- Ba8Bi5Te [I-4], neutral Te-on-Bi antisite (site 2 of 2), 28-atom cell: HISS (remark: doubtful: the average over energy may be far from the value at the Fermi level itself, and can even change the other way) density of electronic states g(E) within roughly 0.4 eV on either side of the Fermi level 0.486 states/eV per atom
- RuRhZnSn [F-43m], Al substituting for Zn, 1 in 8: PET-OMat-S (machine-learned potential) substitution energy -1.20 eV
- Ga6NP3As2 [P1, #1], Te_P (site 1 of 3), 1 in 6: r²SCAN calculated E_gap (HOMO-LUMO) 0.000 eV
- In2S3 [R-3c], (10-10) surface, 7.6 Å film: r²SCAN+D4 conduction band minimum below the vacuum level 4.68 eV
- Al6P5Sb [C2, #5]: HISS conduction-band effective mass 0.29 m₀
- InPt8Ca3 [Cm, #8]: optB88-vdW density of electronic states g(E) within roughly 0.4 eV on either side of the Fermi level 0.460 states/eV per atom
- ordered Hf0.2Ti0.8C [R-3m, #166], neutral Va_C (site 3 of 3), 40-atom cell, from the pure elements: HSE (remark: doubtful: it includes the strain energy of another functional's geometry) ΔE_f 0.98 eV
- RuU2C2 [I4/mmm, #139], N_C, 1 in 10: GGA-PBEsol a 3.398 Å, c 12.29 Å, average nearest-neighbor distance at the 6-coordinate dopant site 2.343 Å, ΔV_atom/V_atom -0.134 %
- V3Ag2 [I4/mmm], (110) surface, 4.2 Å film: HSE density of electronic states g(E) within roughly 0.2 eV on either side of the Fermi level 0.784 states/eV per atom
- PdNb, thin film exposing the (100) face, about 9 Å thick (on the ordered crystal's own axes): GGA-PBEsol density of electronic states g(E) within roughly 0.2 eV on either side of the Fermi level 1.037 states/eV per atom
- Ni5AsTe2, sheet: GGA-PBEsol work function Φ 4.09 eV
- Y2OS2 [P2_1/c, #14], Br_S (5-fold site), 1 in 16: r²SCAN+D3(BJ)-ATM M_tot per cell 0.922 μ_B, maximum atom-resolved spin moment 0.053 μ_B
- Nb6O [C2/m, #12], N_O, 1 in 4: GGA-PBEsol substitution energy 1.24 eV
- Ti2Se3 [P2_1/m, #11], neutral Va_Se (3-fold site), 30-atom cell, Se-rich: AM05 (remark: doubtful: it includes the strain energy of another functional's geometry) ΔE_f 3.30 eV
- (100)-oriented AuNiPdTi surface [I-4m2, #119], 7.7 Å film: r²SCAN surface energy σ 2.09 J/m²
- Zn2CdHgTe4 [I-42m]: r²SCAN formation energy from the elements -0.46 eV per atom